Simulation summary

When a random substitutional alloy of CrxNi1−xSi (x = 0.5) in P213 is calculated with r2SCAN, the formation energy is -0.28 eV per atom.